Calculations on the In$_{\mathrm{Sn}}$ defect in alpha-SnO (space group #129) (charge -1, atom: Sn with 4 O at 2.18 to 2.26 Å, 3.6 Å from the defect) with HSE06 ΔSCF on r2SCAN geometries (remark: such values missed their lab check, which had only other elements) yield a Sn 3d BE shift vs. pristine crystal of -0.26 eV. Calculations on the O$_{\mathrm{i}}$–Sn$_{\mathrm{Hf}}$ pair in monoclinic HfO$_{2}$ (space group #14) (charge +2, atom: Sn with 7 O at 2.04 to 2.44 Å, part of the defect) with HSE06 ΔSCF on r2SCAN geometries (remark: such values missed their lab check, which had only other elements) yield a Sn 3d binding energy minus that of tin substituting for hafnium in charge state 0 of 0.70 eV.